1. the reactant complex of the gas-phase reaction Ru(C2H5)Cp(CO)2 + SiF(OSiH3)3 → RuCpF(CO)2 + Si(OSiH3)3(CH2CH3), singlet; second reactant: a molecular model of a fluoride; surface modeled: silica: r²SCAN-D4//ωB97X-D3(BJ) (remark: not checked against measurements) H − H(separated reactants) at 298 K -24.9 kJ mol⁻¹
2. AlEt3 adsorbed on hydroxylated monoclinic HfO2(-111), with 2.3 terminal OH and 2.3 bridging OH per nm², coverage 0.76 per nm², intact: rev-vdW-DF2//r²SCAN+rVV10 (remark: not checked against measurements; counts from the monomer, though the vapour can be largely dimers; a bond of the surface opens) adsorption energy E_ads (negative = exothermic) -1.83 eV
3. tetragonal (P42/nmc) HfO2 with Si on 6.25% of the cation sites, clamped to the polar phase's (001) plane at 0% biaxial strain, in its own lowest orientation, one quasi-random Hf30Si2O64 cell: DFT-r2SCAN (remark: the same calculation in r2SCAN+rVV10 missed its lab check; the tetragonal cell is distorted, and is tetragonal only on average) relative energy with respect to the ferroelectric Pca2_1 film -14.7 meV per formula unit
4. WOF/W(110) adsorption system: RPBE//rev-vdW-DF2 (remark: the same calculation in rev-vdW-DF2 missed its lab check) E_ads (negative if bound) -5.33 eV, ΔEf [W(s), HF(g), H2O(g), H2(g) reference] -1.89 eV
5. Si(100)-(2×1):Cl with one Cl per dimer atom, Mo(CO)6 adsorbed, 10 Pa gas pressure, 1.18 nm² cell: transition-state theory on optB88-vdW//r²SCAN+rVV10 (remark: not checked against measurements) log10 of the equilibrium fractional coverage of the molecular (non-dissociated) precursor state at 250 °C, ignoring its reactions -9.2
6. aqueous oxidation of the Ge-Ge bond of Ge(GeH3)(SiH3)(OH)-GeH3 (a cluster model of SiGe) by HO2⁻, oxidation in a single elementary step, 1 molar etchant, 3 more waters included explicitly: PBE0-D3(BJ)/SMD//B3LYP-D4 (remark: this method missed its lab check; ωB97M-V's barriers for Ge and SiGe are far above those from measured etch rates) Δ‡G at 25 °C (greatest increase from the reactants or any preceding local minimum) 71.0 kJ mol⁻¹, log10 of the per-bond transition state theory rate in s⁻¹ at 25 °C in 1 M etchant 0.4
7. gas-phase dissociative ionization e⁻ + GeH3(NMe2) → GeH2(NMe2)⁺ + H + 2 e⁻: PBE0-D3(BJ)//ωB97X-D3(BJ) (remark: not checked against measurements) thermochemical onset at 0 K 9.70 eV
8. polar orthorhombic ZrO2 with Ce substituting for 6.25% of the cations, (111) film, 0% biaxial strain, Zr30Ce2O64 SQS cell, homogeneous polarization switching with polar and spacer layers interchanged: DFT-r2SCAN (remark: not checked against measurements) ΔEsw (switching barrier) 31.5 meV per formula unit, total energy change on polarization reversal with the dopant configuration frozen 0.0 meV per formula unit, spontaneous polarisation along c, taken as half the switched charge 48.6 μC cm⁻²
9. F interstitial at the (101) twin boundary of MnP-type NiSi, with 0.99 solute atoms per square nanometre: DFT-r2SCAN (remark: not checked against measurements; a lower structure may exist) most-stable-site segregation energy, bulk NiSi same-site reference, negative when bound -2.00 eV
10. reaction Ti(N(CH3)2)3(Cp)* → Ti(cyclo[CCHCHCHCH])(N(CH3)2)3* + H* on Al-terminated γ-TiAl(110): harmonic transition-state theory on RPBE//rev-vdW-DF2 (remark: may include the slab's own magnetism) log10 kb (s⁻¹ per site, unit coverages) at 300 °C -2.1, log10 of the reactive uptake coefficient per gas-surface collision at T = 300 °C -26.9
11. B3 AlP, Sb_Al center: DD-RSH-CAM highest thermodynamically stable charge state 2 e, lowest charge state that is stable 0.00 e
12. the gas-phase ion-pair formation e⁻ + MoSCl2 → MoSCl⁺ + Cl⁻ + e⁻: r²SCAN-D4//ωB97X-D3(BJ) (remark: not checked against measurements) thermochemical onset at 0 K 8.90 eV
13. α-AlF3(01-12) with one added AlF3 unit, ligand transfer F* + SiCl4 → Cl* + SiFCl3, which hands Cl to the added Al atom (originally bonded to 5 F; already with 2 Cl in place of as many F), 1.92 nm² cell: transition-state theory on r²SCAN+rVV10 (remark: this method missed its lab check on barriers; a higher saddle may lie on the way; the barrier may be largely the molecule's release from another site; the products lie above the transition state) log10 of the rate of passing over the activation barrier in s⁻¹ per available site, gas reactant at 1 Torr, 150 °C -0.7, log10 of the rate of passing over the activation barrier in s⁻¹ per available site, gas reactant at 1 Torr, 250 °C -0.3, log10 of the rate of passing over the activation barrier in s⁻¹ per available site, gas reactant at 1 Torr, 350 °C 0.0, lg(k/s⁻¹) at 150 °C, reactant already adsorbed 3.5, lg(k/s⁻¹) at 250 °C, reactant already adsorbed 5.2, lg(k/s⁻¹) at 350 °C, reactant already adsorbed 6.4
14. Rh3/Ru(0001), lowest-lying isomer found, unreacted with the support: RPBE (remark: the same calculation in r2SCAN+rVV10 missed its lab check) cluster binding energy per atom vs. separated adatoms on the surface (positive = bound) 0.22 eV, reaction energy for cluster(N) → cluster(N−1) + isolated adatom, all adsorbed 0.42 eV, formation energy per atom relative to the bulk metal 0.40 eV, average binding energy per atom of the supported cluster, free-atom reference (positive = bound) 4.59 eV
15. NH2/NH-terminated amorphous Si3N4 (4.3 NH2/nm², 4.3 NH/nm²), reaction [C6H5S]* + MoCl5 → Cl* + [C6H5S]MoCl4 at a full inhibitor layer of benzenethiol (bound by PhSH + NH2* → C6H5S* + NH3; 3.4 per nm²), 10 Pa gas pressure, 1.16 nm² cell: transition-state theory on optB88-vdW//r²SCAN+rVV10 (remark: not checked against measurements; its edge-sharing tetrahedra may be unusually reactive; one patch of a glass that a learned potential made; the slab has a lower form; with estimated vibrations) log10 of the desorption rate constant of the gaseous product in s⁻¹ at 400 °C 11.7
16. W native oxide, modeled as a-WO3 with 4.1 OH/nm², reaction Hf(NMe2)4 → Hf(NMe2)3* + NMe2* (Hf(NMe2)4 = tetrakis(dimethylamido)hafnium), 10 Pa gas pressure, 1.46 nm² cell: transition-state theory on rev-vdW-DF2//r²SCAN+rVV10 (remark: this method missed its lab check on sticking probabilities; a lower path may exist; one patch of a glass that a learned potential made; with estimated vibrations) log k (base 10, k in s⁻¹) for the surface reaction from the adsorbed state at 250 °C 8.0
17. gas-phase GeCl2(OH2) fragmenting into GeCl(OH2) and atomic chlorine: ωB97M-V//ωB97X-D3(BJ) (remark: not checked against measurements) bond dissociation energy at 0 K 4.20 eV
18. AuScGe [No. 186], DFT-r2SCAN optimised crystal structure: LAK + Boltzmann transport with a constant mean free path (remark: not checked against measurements) relative resistivity change in a transverse magnetic field (orbital effect, averaged over three axes, B times mean free path of 100 T nm) 1.3 %, relative resistivity change in a transverse magnetic field (orbital effect, averaged over three axes, B times mean free path of 1000 T nm) 69 %, orbital contribution to the longitudinal magnetoresistance at Bλ = 100 T nm, averaged over x, y and z 0.21 %, orbital contribution to the longitudinal magnetoresistance at Bλ = 1000 T nm, averaged over x, y and z 6.2 %
19. vacant O site at the 180° domain wall lying in the (100) plane of the polar o-phase (Pca2₁) of ZrO2, with the tetragonal pattern reversed and the polar layers in register, charge +2, defect at (0.25, 0.25, 0.25) of the non-polar parent's cell, 4-fold O site, one defect per 51 Å² of wall: LDA on r²SCAN+rVV10 geometries (remark: not checked against measurements; the wall slides freely from some places; uncorrected for its images' field, which can attract the wall) domain-wall binding energy of the defect (positive = bound) 0.264 eV
20. gas-phase electron-impact dissociative ionization e + HfF2(NH2) → HfF2⁺ + NH2 + 2e: CCSD(T)//ωB97X-D3(BJ) (remark: not checked against measurements) thermochemical onset at 0 K 12.10 eV
21. elementary step CHCHCHC(CH)CHC* + O* → CCHCHC(CH)CHC* + OH* on Rh(111): harmonic transition-state theory on optB88-vdW//rev-vdW-DF2 (remark: the same calculation in rev-vdW-DF2 missed its lab check on barriers) log10 of the forward rate constant in s⁻¹ at 200 °C, per site at unit coverages -1.4, log10 of the forward rate constant in s⁻¹ at 300 °C, per site at unit coverages 1.2, log10 of the forward rate constant in s⁻¹ at 400 °C, per site at unit coverages 3.0, log10 kb (s⁻¹ per site, unit coverages) at 300 °C 2.3
22. SiO2 on Si0.75Ge0.25(110) strained to Si, O atom (bonded to 2 Si at 1.61 Å with an angle of 142°; 4.1 Å from the defect's centre; 3.6 Å into the amorphous SiO2 from the interface) at a Si dangling bond (backed by three O) (charge 0; spin moment 1 μB; 4.3 Å into the amorphous SiO2 from the interface) in a stack: r²SCAN ΔSCF on HSE06 geometries (remark: atoms' shifts narrowly missed their lab check; one small model of the interface; the mean of any spin-split line) O 1s binding energy shift with respect to the same atom without the defect 0.00 eV
23. appearance of Br⁺ from gaseous SiBr2I2 under electron impact (co-products: SiBrI2 + 2 e⁻): CCSD(T)//ωB97X-D3(BJ) (remark: not checked against measurements) thermochemical onset at 0 K 15.28 eV
24. amorphous In-Ga mixed oxide with a molar In-to-Ga ratio of 3:1, In atom (neighbours O at 2.11, 2.12, 2.14, 2.19 and 2.20 Å; nearest metal Ga at 2.91 Å; 2.12 Å from the defect) at an O vacancy (charge +1; the missing O was bonded to 1 In and 2 Ga; nearest metals Ga at 1.7 Å, In at 2.1 Å, Ga at 2.1 Å, Ga at 3.2 Å and In at 3.2 Å): HSE06 on r²SCAN geometries (remark: a learned potential made the glass; this form is never the stable one in HSE06) s-channel spin population in the atom's projector augmented-wave sphere 0.021 electrons, p spin population ρp inside the atom's PAW sphere 0.031 electrons, on-site d spin population (PAW sphere) 0.018 electrons
25. appearance of H⁺ from gaseous SbH3 under electron impact (co-products: SbH2 + 2 e⁻): B2GP-PLYP-D3(BJ)//ωB97X-D3(BJ) (remark: not checked against measurements) thermochemical onset at 0 K 16.28 eV
26. SiC [No. 186], Si vacancy at the Si-core 30° Shockley partial in the basal plane, 4H polytype, Burgers vector 1/3⟨1-100⟩, line along ⟨11-20⟩, glide plane (0001), core structure: glide set, with its core atoms paired along the line, one defect per 12.3 Å of line: HSE06 on r²SCAN geometries (remark: not checked against measurements; a neighbour fills the vacancy at the core or in the bulk) charge transition level ε(+1/-1) in the bulk, relative to the VBM 2.05 eV, charge transition level ε(-1/-2) in the bulk, relative to the VBM 2.41 eV, charge transition level ε(-2/-3) in the bulk, relative to the VBM 2.68 eV
27. an extra Ba atom in organosilicate glass (SiCOH) with two methyl groups to three Si, Fermi level at mid-gap: DFT-r2SCAN (remark: not checked against measurements; the glass is a bond-switching model) energetically favoured charge state 2 e
28. dried amorphous SiO2, with strained, exposed Si and 1.4 free OH per nm², reaction O-H* + HfCl4 → O-HfCl3* + HCl (first ligand exchange), 1.45 nm² surface cell: r²SCAN+rVV10 (remark: one patch of a glass that a learned potential made) Bader charge of the reacting O atom at the transition state -1.47 e, Bader charge of the reacting H atom at the transition state 0.48 e, Bader charge of the reacting Hf atom at the transition state 2.48 e, Bader charge of the reacting Cl atom at the transition state -0.53 e
29. the aqueous oxidation of the Si-H bond of Si(GeH3)F2-H (a cluster model of SiGe) by H2O2, 3 further explicit waters, etchant at 1 mol/L, multistep oxidation: ωB97M-V/SMD//B3LYP-D4 (remark: this method missed its lab check; probably too high, as this functional overestimates saddles with a long O-O bond) Δ‡G at 25 °C (greatest increase from the reactants or any preceding local minimum) 95.7 kJ mol⁻¹, log10 of the per-bond transition state theory rate in s⁻¹ at 25 °C in 1 M etchant -4.0, log10 of the bimolecular Eyring rate constant per bond (L mol⁻¹ s⁻¹, 25 °C, dilute limit) -4.0
30. atomic fluorine occupying a subsurface interstice of aluminum/iridium-terminated IrAl(110), weakest-bound F at 9.8 atoms/nm² (5/cell), most stable site at 2.15–4.3 Å depth, others still adsorbed: rev-vdW-DF2 (remark: this method missed its lab check on pure metals; the layer reconstructs the surface, and other reconstructions may be lower; a whole plane shifted sideways, so it may depend on the slab's size; metastable, as a structure with a displaced host atom lies over 1 eV lower) energy with respect to surface-adsorbed F 4.77 eV
31. Be and Si co-doped wurtzite GaN (25% and 25% of cation sites, respectively), zero stress, one Ga24Be12Si12N48 special quasirandom structure (SQS), single-domain: DFT-PBEsol (remark: not checked against measurements) piezoelectric stress coefficient e33 0.60 C/m², piezoelectric stress coefficient e31 -0.27 C/m², piezoelectric stress coefficient e15 -0.18 C/m², clamped-film piezoelectric coefficient e31,f -0.41 C/m²
32. MFM capacitor at V = 0 (film: Pca21 HfO2 (111), both electrodes: MoN (0001) with Mo termination), abrupt single-domain model, 6 cation planes across the film, NiAs-type MoN lattice-matched to the film by strain, polarization (cubic fluorite reference) pointing toward higher plane numbers: r²SCAN+rVV10 (remark: not checked against measurements; the electrode is strained by up to 5.9%) average cation Bader charge in cation layer 1 2.50 e, average cation Bader charge in cation layer 2 2.65 e, average cation Bader charge in cation layer 3 2.66 e, average cation Bader charge in cation layer 4 2.66 e, average cation Bader charge in cation layer 5 2.66 e, average cation Bader charge in cation layer 6 2.40 e